{"formula": "Mg at the Σ19 (116)[1-10] symmetric tilt grain boundary in bcc Mo", "case": "solute swapped for a Mo atom 3.1 Å from the plane of the boundary, one per 0.61 nm² of boundary area", "xc": "r²SCAN", "remark": "this method missed its lab check", "solute segregation energy, referenced to a substitutional site in bulk Mo (negative values favour segregation) [eV]": -0.36}
{"formula": "Hf at the Mo(001)/TiN(001) coincidence interface", "case": "0.79 nm² of interface per solute atom, surface cell ratio 8:9, relative rotation 45°, residual TiN strain -0.7% / -0.7%", "xc": "RPBE", "remark": "not checked against measurements; an idealized interface, with no sites tried inside the TiN", "segregation energy at the most stable site, relative to a substitutional site in bulk Mo (negative = favorable segregation) [eV]": -1.18}
{"formula": "Mg at the coincidence interface of Mo(110) with N-terminated WC-type TaN(0001)", "case": "one solute atom per 1.05 nm², matched at 15:14 surface cells, rotated by 0.4°, TaN strained by 1.4% and -0.7%", "xc": "r²SCAN", "remark": "not checked against measurements; an idealized interface, with no sites tried inside the TaN", "segregation energy at the most stable site, relative to a substitutional site in bulk Mo (negative = favorable segregation) [eV]": -1.16}